DFT results

crystal & space group & method & remark & result \\
\hline
Ge2Bi2Te5 & Cm & DFT (PBEsol) & doubtful: the gap is so narrow that the bands may be crossed or inverted & calculated band gap 0.1 eV \\
CaSnF6 & R-3 & DFT (PBE) & doubtful & lattice constant a 5.896 Å \\
ZrAl3-type Pd3Mg & - & DFT-LDA & - & density of states within about 0.2 eV of the Fermi level 0.887 states/eV per atom \\
Sr2CoBi2O6 & Cmmm & DFT (r2SCAN) & - & net magnetic moment 0.0 μB per atom \\